| Crystal | Space group | Functional | net magnetization [Bohr magnetons per atom] |
|---|---|---|---|
| rhombohedral Ca₂Rh₃In | R3̄m, #166 | DFT-r2SCAN | 0.0 |
| Y3VCo8 | R-3m | DFT-r2SCAN | 0.0 |